Simulation summary

diamond cubic Si [Fd-3m], C(Si)-Sb(Si) complex, net magnetization 0 μB (q = +1), 1 μB (q = 0) | HISS (remark: the pair isn't bound at some charges; this method missed its lab check) | (1+/0) defect level above the top of the valence band 1.22 eV | (1+/0) defect level below the bottom of the conduction band 0.20 eV
alpha-quartz SiO2 [P3221], F on O's site next to a vacancy of O, net spin 1 μB at charge +2 and 0 μB at charge +1, in a metastable form at charge +1 | HISS (remark: one charge is never the lowest (negative U); the pair isn't bound at some charges; this method missed its lab check) | (2+/1+) defect level above the top of the valence band 3.21 eV | (2+/1+) defect level below the bottom of the conduction band 5.76 eV
HfO2 [Pca21], Sr on Hf's site next to Sr on Hf's site, in its lowest form at each charge | DFT-HSE06 (remark: not checked against measurements) | (1-/2-) defect level above the top of the valence band 1.15 eV | pressure coefficient of the (-1/-2) charge transition level with respect to the valence band edge 10 meV/GPa | pressure coefficient of the (-1/-2) transition level relative to the conduction band, as depth below the CBM -1 meV/GPa
MgZnO2 [Pmc21], interstitial N, an ordered alloy | r²SCAN with HSE06 band edges (remark: a lower state may be missing; the host's gap may be too narrow) | (1+/0) defect level above the top of the valence band 2.36 eV | (1+/0) defect level below the bottom of the conduction band 1.51 eV | (0/1-) defect level above the top of the valence band 3.50 eV | (0/1-) defect level below the bottom of the conduction band 0.37 eV
4H-SiC [P63mc], Al on C's site, on the hexagonal site of C, net spin 1 μB at charge 0 and 0 μB at charge -1, in a metastable form at charge -1 | DD-r²SCAN (remark: the same atoms are lower as another defect) | (0/1-) defect level above the top of the valence band 2.01 eV | (0/1-) defect level below the bottom of the conduction band 1.49 eV; vs expt.: SiC (4H, P63mc): defect level above the valence band 200 meV (for Al, shallow acceptor), defect level above the valence band 190 meV, or 0.19 eV (for Al, acceptor, shallower of two levels, thermal admittance spectroscopy)
an extra Nb atom in hydrogenated amorphous silicon carbonitride (SiCN:H) with 39% H, mean over cells' lowest sites | PBEsol on r²SCAN geometries (remark: not checked against measurements; the glass is a bond-switching model; inside a band) | (3+/2+) defect level above the top of the valence band -0.71 eV
alpha-Al2O3 [R-3c], Mg(Al), net magnetization 1 μB (q = 0), 0 μB (q = -1) | DD-r²SCAN | (0/1-) defect level above the top of the valence band 1.73 eV | (0/1-) defect level below the bottom of the conduction band 8.42 eV; vs expt.: Al2O3 (sapphire, R-3c): defect level above the valence band 0.7 eV (single crystal, for Mg, 220 to 300 K, acceptor, thermal energy to free trapped hole, compensated crystals after UV excitation, thermal recombination kinetics)
Al7InN8 [Cm], B(N), chemically ordered alloy, 2a site, 4 Al neighbors, mean bond length 1.94 Å | r²SCAN with HSE06 band edges (remark: a charge may not be stable; an unsure finite-size correction; the host's gap may be too narrow) | (6+/4+) defect level above the top of the valence band 0.29 eV | (6+/4+) defect level below the bottom of the conduction band 4.24 eV
B-Nb2O5 [C2/c], Fe on Nb's site | DD-RSH-CAM (remark: a charge may not be stable; less sure for a partly filled d or f shell; this method missed its lab check) | (1-/2-) defect level above the top of the valence band 2.01 eV | (1-/2-) defect level below the bottom of the conduction band 2.80 eV
wurtzite AlN, Li(Al)-Mg(Al) complex, lowest-energy configuration for each charge state | DFT-r2SCAN (remark: the spin is unsure; its two charges lie on unlike sites or axes; not checked against measurements) | (0/1-) defect level above the top of the valence band 0.51 eV | pressure coefficient of the (0/-1) charge transition level with respect to the valence band edge -1 meV/GPa | pressure coefficient of the (0/-1) transition level relative to the conduction band, as depth below the CBM 43 meV/GPa
Ge4Se3S [P-1], Si(i), ordered alloy | DD-RSH-CAM (remark: a charge may not be stable; a lower state may be missing; this method missed its lab check) | (4+/2+) defect level above the top of the valence band 0.13 eV | (4+/2+) defect level below the bottom of the conduction band 1.28 eV
rhombohedral Sb2Te3, Au(i) | DFT-HSE06 (remark: an unsure finite-size correction; a lower state may be missing; spin-orbit coupling matters here, and is left out; less sure for a partly filled d or f shell; this method missed its lab check) | (1+/1-) defect level above the top of the valence band 0.31 eV | (1+/1-) defect level below the bottom of the conduction band 0.16 eV
monoclinic ZrO2 [P21/c], Cd(Zr), net magnetization 1 μB (q = -1), 0 μB (q = -2) | DFT-r2SCAN (remark: one charge is never the lowest (negative U); this method missed its lab check) | (1-/2-) defect level above the top of the valence band 0.44 eV | (1-/2-) defect level below the bottom of the conduction band 3.71 eV
MgO [Fm-3m], B(Mg)-Sc(Mg) complex, lowest-energy configuration for each charge state | DFT-HSE06 (remark: not checked against measurements) | (2+/1+) defect level above the top of the valence band 5.34 eV | pressure coefficient of the (+2/+1) charge transition level with respect to the valence band edge -14 meV/GPa | pressure coefficient of the (+2/+1) transition level relative to the conduction band, as depth below the CBM 79 meV/GPa
galena (PbS) [Fm-3m], La(Pb) | DD-RSH-CAM + a hydrogenic model with r²SCAN's band mass (remark: spin-orbit coupling matters here, and is left out; less sure for a partly filled d or f shell; this method missed its lab check) | (1+/0) defect level above the top of the valence band 0.59 eV | (1+/0) defect level below the bottom of the conduction band 0.00 eV
wurtzite GaN [P63mc], Mg(Ga)-Vac(Ga) complex, net magnetization 2 μB (q = -2), 1 μB (q = -3) | DFT-HSE06 (remark: the pair isn't bound at some charges) | (2-/3-) defect level above the top of the valence band 2.18 eV | (2-/3-) defect level below the bottom of the conduction band 1.03 eV